DFT results

formula, case, functional, remark, result
(101) surface of α-cristobalite SiO2 with a single-silanol density of 4.9 nm⁻², "N atom (in C8H20MoN3; bonded to 2 H and Mo; accepting an H bond from O) of the adsorbed product of the step O-Mo(NtBu)2(NMe2)* + NH3 → O-Mo(NtBu)2(NH2)* + HNMe2 (earlier: Mo(NtBu)2(NMe2)2 binds at O-H and loses NMe2 as HNMe2), θ = 0.61 nm⁻²", HSE06 ΔSCF on r²SCAN+rVV10 geometries, "its lab check passed, but had no case like this; the product may have lower forms", "N 1s binding energy (referenced to the vacuum level of the adsorbate-free surface, calibrated to one measured line) 404.14 eV"
"InGaZnO4 (amorphous, quench rate = 270 K/ps)", "O atom (bonded to 2 Ga and 1 Zn at 1.87 to 2.00 Å), quenched structure 3, no defects", r2SCAN meta-GGA, such values missed their lab check; a learned potential made the glass, C_Q(¹⁷O) 5.58 MHz; η_Q 0.29